Simulation summary

Task: estimate the PBEsol result for the point defect Sb(Te) (site 1 of 4) in HgZn3S2Te2 (space group No. 156) (site fraction 1/12).
Answer: substitutional energy 1.2 eV